Simulation summary

compound; space group; case; experiment; theory; remark; result
tetragonal lead(II) titanate; P4mm; (100) in-plane biaxial strain of +1.5%, no out-of-plane cell relaxation; -; GW (G0W0@PBE); -; computed band gap 3.47 eV
Al3PAs2; I-4m2; -1.5% uniaxial strain along [100]; -; RPBE; -; average volume per atom 22.9 A^3/atom
monoclinic hafnium platinum sulfide (HfPtS4); P2/m; +1.6% uniaxial deformation along [001]; -; rev-vdW-DF2; -; effective mass of electrons 0.41 mₑ
trigonal ordered Sn0.25Si0.75; P3m1; +1.6% uniaxial deformation along [11-20]; -; MS2; doubtful: it includes the strain energy of another functional's geometry; strain energy 0.841 meV/atom
hexagonal SnO2 (tin(IV) oxide); P6_222; at a pressure of 6 GPa; SnO2 (rutile, P42/mnm) at ambient pressure: band gap 3.54 eV (298 K, direct); r2SCANh; -; computed band gap 3.06 eV
hexagonal boron nitride; -; at a pressure of 0.5 GPa; -; rev-vdW-DF2; doubtful; harmonic mean of the directional hole effective masses 0.943 mₑ
Sn2ZrS6; P-3m1; -; -; HSE06@PBE; -; computed band gap 1.86 eV
wurtzite gallium(III) antimonide; P6_3mc; -; "GaSb (F-43m): Knoop hardness 450 kgf/mm² (25 g load, orientation-dependent), longitudinal speed of sound 4.26 km/s (298 K), transverse speed of sound 2.52 km/s, Debye temperature 266 K (referred to 0 K); GaSb (sphalerite, F-43m): Poisson's ratio 0.3"; DFT (LDA); -; "elastic stiffness c44 25.46 GPa; Hill-averaged Poisson ratio 0.248; calculated Vickers hardness (empirical relation) 4.867 GPa; polycrystalline longitudinal elastic wave velocity v_l 4.119 km/s; transverse wave speed c_T in a polycrystalline solid 2.383 km/s; Debye characteristic temperature from elastic data 259.3 K"